Crystal  Symmetry  Case  Method  Remark  Result
Al  Fm-3m  -  r2SCAN meta-GGA  doubtful: the k-mesh, or the interpolation on it, may be too coarse  near-Fermi-level density of states (DOS, window half-width ≈ 0.4 eV) 0.378 states/eV per atom
AgInNi4  F-43m  Pd_Ag defect, 1 in every 4 substituted  DFT (PBEsol)  not the ground state; doubtful  near-Fermi-level density of states (DOS, window half-width ≈ 0.4 eV) 1.055 states/eV per atom
Li2RhGa  F-43m  neutral Rh-on-Ga antisite, 32-atom cell  DFT (PBEsol)  -  near-Fermi-level density of states (DOS, window half-width ≈ 0.4 eV) 0.416 states/eV per atom
BCInV5  Imm2  -  HSE06 hybrid DFT  -  near-Fermi-level density of states (DOS, window half-width ≈ 0.4 eV) 0.353 states/eV per atom; ΔH_mix relative to V5InC2 (Immm) and V5InB2 (Immm) -8.575 meV/atom